First-principles data

compound & system & method & remark & reaction energy per molecule (from the uncoated surface and the gas, negative if favourable) [eV] \\
\hline
hydroxylated rutile SnO2(110), with 4.7 terminal OH and 4.7 bridging OH per nm² & ordered monolayer of the silanetriol C8H20O3Si (O-H* + R-Si(OH)3 → O-Si(OH)2R* + H2O, R = octyl), 2-molecule cell, 4.66 molecules/nm² & r2SCAN+rVV10 on rev-vdW-DF2 geometries & not checked against measurements; sensitive to the slab's thickness; the silanes aren't cross-linked & -0.88 \\